Computed values

Si, F_{i}-Ge_{Si} associate, charge state -1 | r2SCAN meta-GGA (remark: such values missed their lab check; one k-point can split like atoms by about 0.3 eV; the frozen core may make Si's shifts 10 to 20% too large) | Si 2p initial-state CLS (binding-energy scale, perfect-crystal reference) of one atom at a distance of 0.3 Å from the defect centre -0.05 eV | Si 2p ΔBE (initial state, defective minus perfect crystal, 3-atom average at 2.4 Å from the defect center) -0.54 eV | Si 2p ΔBE (initial state, defective minus perfect crystal, 3-atom average at 3.8 Å from the defect center) -0.25 eV | Si 2p ΔBE (initial state, defective minus perfect crystal, 3-atom average at 3.9 Å from the defect center) -0.33 eV | initial-state ΔEB(Si 2p) w.r.t. perfect crystal (avg. of 3 atoms at r = 4.5 Å from defect center, lower-valued of 2 site types at this r) -0.33 eV | initial-state Si 2p core-level shift (CLS, binding-energy scale) from pristine bulk for one atom in the shell 4.5 Å from the defect center, higher in value of the shell's 2 site classes -0.25 eV
β-Si3N4, Sb_{Si}, charge state +1 | r2SCAN meta-GGA (remark: such values missed their lab check; the frozen core may make Si's shifts 10 to 20% too large) | Si 2p ΔBE (initial state, defective minus perfect crystal, 3-atom average at 3.0 Å from the defect center) 0.57 eV | initial-state Si 2p core-level binding-energy shift relative to the perfect crystal (single atom 3.1 Å from the defect center, lower value of the 2 inequivalent sites at that distance) 0.49 eV | mean Si 2p BE shift vs. defect-free bulk in the initial-state approximation (2 atoms 3.1 Å from the defect centre, higher-valued of 2 groups at this distance) 0.58 eV | Si 2p ΔBE (initial state, defective minus perfect crystal, 2-atom average at 3.2 Å from the defect center) 0.53 eV
4H-SiC, F_{i}-F_{i} associate, 4H structure, net charge 0 | r2SCAN meta-GGA (remark: such values missed their lab check; the frozen core may make Si's shifts 10 to 20% too large) | Si 2p initial-state CLS (binding-energy scale, perfect-crystal reference) of one atom at a distance of 1.4 Å from the defect centre 1.02 eV | Si 2p initial-state CLS (binding-energy scale, perfect-crystal reference) of one atom at a distance of 2.2 Å from the defect centre 0.22 eV | initial-state Si 2p core-level binding-energy shift relative to the perfect crystal, averaged over 2 atoms 2.8 Å from the defect center (3rd highest value among 3 site types at that distance) 0.06 eV | initial-state Si 2p core-level binding energy shift relative to the pristine crystal for an atom 2.8 Å from the defect center (2nd highest value among 3 inequivalent site types at that distance) 0.19 eV | initial-state Si 2p core-level binding-energy shift relative to the perfect crystal (single atom 2.8 Å from the defect center, highest value among 3 inequivalent sites at that distance) 0.26 eV
quartz (SiO2) (space group #154), O_{i}-S_{O} associate, charge state 0 | r2SCAN meta-GGA (remark: such values missed their lab check; the frozen core may make Si's shifts 10 to 20% too large) | Si 2p initial-state CLS (binding-energy scale, perfect-crystal reference) of one atom at a distance of 2.1 Å from the defect centre -0.15 eV | Si 2p initial-state CLS (binding-energy scale, perfect-crystal reference) of one atom at a distance of 2.7 Å from the defect centre -0.17 eV | initial-state Si 2p core-level binding-energy shift relative to the perfect crystal (single atom 3.5 Å from the defect center, lower value of the 2 inequivalent sites at that distance) -0.08 eV | initial-state Si 2p core-level shift (CLS, binding-energy scale) from pristine bulk for one atom in the shell 3.5 Å from the defect center, higher in value of the shell's 2 site classes 0.03 eV
zinc-blende SiGe (space group F-43m), interstitial O next to interstitial O, an ordered alloy, charge 0 | r2SCAN meta-GGA (remark: such values missed their lab check; one k-point can split like atoms by about 0.3 eV; the frozen core may make Si's shifts 10 to 20% too large) | initial-state Si 2p core-level shift (CLS, binding-energy scale) from pristine bulk for one atom in the shell 4.1 Å from the defect center, higher in value of the shell's 2 site classes -0.01 eV